Calculated properties

We ran transition-state theory on rev-vdW-DF2//r2SCAN+rVV10 on HfCl4 adsorbed on a full inhibitor layer of benzotriazole (bound by benzotriazole + NH2* → C6H4N3* + NH3; 3.4 per nm²), less one molecule per cell, on amorphous Si3N4 with 4.3 NH2 and 4.3 NH per nm² (1.16 nm² cell, gas at 10 Pa) (remark: not checked against measurements; one patch of a glass that a learned potential made; the slab has a lower form; with estimated vibrations) and found that its log10 of the equilibrium fractional coverage by the intact molecule, ignoring reactions (250 °C) is -4.3.
When tricarbonyl(trimethylenemethane)ruthenium adsorbed on a full inhibitor layer of (dimethylamino)trimethylsilane (bound by SiMe3(NMe2) → SiC5H14N* + ½ H2; 1.9 per nm²) on bare ruthenium(0001) (cell footprint 1.57 nm², gas pressure set to 10 Pa) is calculated with transition-state theory on r2SCAN+rVV10 (remark: not checked against measurements; it binds more strongly between the inhibitors; with estimated vibrations), the log10 of the equilibrium fractional coverage by the intact molecule, ignoring reactions (250 °C) is -13.2.
We ran transition-state theory on rev-vdW-DF2//r2SCAN+rVV10 on tetrakis(dimethylamido)hafnium adsorbed on a full inhibitor layer of 1,2,4-triazole (bound by triazole + OH* → C2H2N3* + H2O; 3.4 per nm²), less one molecule per cell, on amorphous SiO2 with 4.1 OH per nm² (1.45 nm² cell, gas at 10 Pa) (remark: not checked against measurements; one patch of a glass that a learned potential made; the slab has a lower form; with estimated vibrations) and found that its log10 of the equilibrium fractional coverage by the intact molecule, ignoring reactions (250 °C) is -10.0.
We ran transition-state theory on optB88-vdW//r2SCAN+rVV10 on tetrakis(dimethylamido)hafnium adsorbed on a full inhibitor layer of pyrrole (bound by pyrrole + OH* → C4H4N* + H2O; 3.3 per nm²) on a-HfO2 slab with 6.7 surface OH per nm² (cell footprint 1.19 nm², gas pressure set to 10 Pa) (remark: not checked against measurements; one patch of a glass that a learned potential made; with estimated vibrations) and found that its log10 of the equilibrium fractional coverage by the intact molecule, ignoring reactions (250 °C) is -4.1.
When Mo(CO)6 adsorbed on a full inhibitor layer of acetylacetone (enol) (bound by Hacac → C5H7O2* + ½ H2; 3.3 per nm²) on bare Mo(110) (1.54 nm² cell, gas at 10 Pa) is calculated with transition-state theory on rev-vdW-DF2//r2SCAN+rVV10 (remark: not checked against measurements; with estimated vibrations), the log10 of the equilibrium fractional coverage by the intact molecule, ignoring reactions (250 °C) is -9.7.
When tricarbonyl(2,3-dimethylbutadiene)ruthenium adsorbed on a full inhibitor layer of pyridine (bound by pyridine → C5H4N* + ½ H2; 4.5 per nm²), less one molecule per cell, on bare TiN(100) (1.78 nm² cell, gas at 10 Pa) is calculated with transition-state theory on optB88-vdW//r2SCAN+rVV10 (remark: not checked against measurements; its electronic state is in doubt; with estimated vibrations), the log10 of the equilibrium fractional coverage by the intact molecule, ignoring reactions (250 °C) is -9.3.
When tricarbonyl(trimethylenemethane)ruthenium adsorbed on a full inhibitor layer of (dimethylamino)trimethylsilane (bound by SiMe3(NMe2) → SiC5H14N* + ½ H2; 2.0 per nm²) on bare tungsten(110) (cell footprint 1.48 nm², gas pressure set to 10 Pa) is calculated with transition-state theory on optB88-vdW//r2SCAN+rVV10 (remark: not checked against measurements; it binds more strongly between the inhibitors; with estimated vibrations), the log10 of the equilibrium fractional coverage by the intact molecule, ignoring reactions (250 °C) is -9.4.
When MoCl5 adsorbed on a full inhibitor layer of butylphosphonic acid (bound by BuPO3H2 → PC4H10O3* + ½ H2; 5.4 per nm²) on bare copper(111) (cell footprint 1.48 nm², gas pressure set to 10 Pa) is calculated with transition-state theory on rev-vdW-DF2//r2SCAN+rVV10 (remark: not checked against measurements; the adsorbed precursor is ionized, so this holds only at about one per cell; with estimated vibrations), the log10 of the equilibrium fractional coverage by the intact molecule, ignoring reactions (400 °C) is -8.2.
When butanethiol adsorbed on hydroxylated wurtzite ZnO(0001), with 5.6 bridging OH per nm² (1.08 nm² cell, gas at 10 Pa) is calculated with transition-state theory on optB88-vdW//r2SCAN+rVV10 (remark: not checked against measurements; includes a rearrangement of the surface; the polar slab has an unscreened field), the log10 of the equilibrium fractional coverage by the intact molecule, ignoring reactions (250 °C) is -5.6.
When Mo(CO)6 adsorbed on a full inhibitor layer of butanoic acid (bound by nPrCOOH + OH* → C4H7O2* + H2O; 4.5 per nm²) on a-Al2O3 slab with 7.2 surface OH per nm² (cell footprint 1.11 nm², gas pressure set to 10 Pa) is calculated with transition-state theory on r2SCAN+rVV10 (remark: not checked against measurements; one patch of a glass that a learned potential made; the slab has a lower form; with estimated vibrations), the log10 of the equilibrium fractional coverage by the intact molecule, ignoring reactions (250 °C) is -8.5.
We ran transition-state theory on HSE06-D3(BJ)//r2SCAN+rVV10 on acetylacetone (enol) adsorbed on a-Ta2O5 slab with 4.7 surface OH per nm² (cell footprint 1.27 nm², gas pressure set to 10 Pa) (remark: not checked against measurements; one patch of a glass that a learned potential made; the slab has a lower form) and found that its log10 of the equilibrium fractional coverage by the intact molecule, ignoring reactions (250 °C) is -1.5.